ZrV2Ga2 (I4/mmm, #139) by r2SCAN => minimum Ga–Ga interatomic distance 2.39 Å, dNN(V–Ga) 2.57 Å, dNN(Zr–Ga) 2.88 Å
Fe7Al (Fm-3m, #225) by r2SCAN => dNN(Fe–Al) 2.58 Å, minimum Fe–Fe interatomic distance 2.58 Å
La2AgSb (P4/mmm) by r2SCAN+rVV10 => dNN(La–Ag) 3.35 Å, dNN(La–Sb) 3.35 Å
MnGaF5 (C2/c, #15) by r2SCAN+U => dNN(Ga–F) 1.85 Å, dNN(Mn–F) 2.03 Å
Mg2ZnAl (Cm, #8) by r2SCAN => dNN(Zn–Al) 2.70 Å, dNN(Mg–Zn) 2.87 Å
YNiRhGe2 (I-4m2, #119) by r2SCAN => dNN(Ni–Ge) 2.41 Å, dNN(Rh–Ge) 2.41 Å, dNN(Y–Ge) 3.12 Å
GdNi(SO4)(OH)3 (Pnma, #62) by r2SCAN+U => dNN(H–O) 0.97 Å, dNN(S–O) 1.47 Å, dNN(Ni–O) 2.02 Å, dNN(Gd–O) 2.32 Å
Ce2Si2O7 (P21/c, #14) by r2SCAN+U => dNN(Si–O) 1.61 Å, dNN(Ce–O) 2.29 Å